First-principles data

* Sc2SiGeTe6 (R3): rVV10 formation energy -0.63 eV per atom
* ZnAgGe (F-43m, No. 216): AM05 formation energy 0.16 eV per atom
* Nb5WSn2 (P-4m2): TM (remark: doubtful: it includes the strain energy of another functional's geometry) formation energy -0.24 eV per atom
* InRu3Sc2 (Cmmm, No. 65): PBEsol formation energy -0.35 eV per atom
* Al4InP2Sb3 (Cm, No. 8): PET-OMat-S (machine-learned potential) formation energy -0.26 eV per atom
* Ga3InAs4 (R3m, No. 160): TPSS (remark: doubtful: it includes the strain energy of another functional's geometry) formation energy -0.28 eV per atom
* Ir2Ti2Ca (I4/mmm, No. 139): r2SCAN-L formation energy -0.78 eV per atom
* W5Ta (Cmmm, No. 65): rev-vdW-DF2 (remark: doubtful: it includes the strain energy of another functional's geometry) formation energy -0.07 eV per atom
* Ga2AlBaSi (I4mm, No. 107): MS2 (remark: doubtful: it includes the strain energy of another functional's geometry) formation energy -0.31 eV per atom
* Al3Ga2 (R-3m, No. 166): LDA formation energy 0.02 eV per atom
* Al4InPAs4 (Cm, No. 8): r2SCAN+D3(BJ)+SOC (remark: doubtful: it includes the strain energy of another functional's geometry) formation energy -0.57 eV per atom
* NbTaCa4N6 (C2, No. 5): r2SCAN formation energy -1.44 eV per atom
* W2MoN3 (R32, No. 155): r2SCAN formation energy -0.25 eV per atom
* AlB3N3As (Cm): PBEsol formation energy -0.55 eV per atom
* Al4In3P6As (R3m, No. 160): optB88-vdW (remark: doubtful: it includes the strain energy of another functional's geometry) formation energy -0.48 eV per atom
* Sn2CdO5 (Cmcm, No. 63): r2SCAN formation energy -1.64 eV per atom
* FeB-type ZrSi: PET-OMat-S (machine-learned potential) formation energy -0.94 eV per atom; vs experimental value: formation enthalpy -37 kcal/mol (FeB type, 298 K)
* Al2CuAgTe4 (I-42m, No. 121): PET-OMat-S+D3(BJ) (machine-learned potential) formation energy -0.24 eV per atom
* AlSe (P63/mmc, No. 194): HSE06+D3(BJ) formation energy -0.32 eV per atom
* LaCaSi4 (I-4m2): HSE06 (remark: doubtful: it includes the strain energy of another functional's geometry) formation energy -0.53 eV per atom
* Hg2Cd3SSe4 (R3m, No. 160): vdW-DF3-opt1 formation energy -0.41 eV per atom
* Al4GaN2Sb3 (I-4m2, No. 119): LAK (remark: doubtful: it includes the strain energy of another functional's geometry) formation energy -0.14 eV per atom
* InB2AsSb2 (P3m1, No. 156): BEEF-vdW formation energy 0.28 eV per atom
* Ba3LaO4 (C2/m): PBEsol formation energy -2.72 eV per atom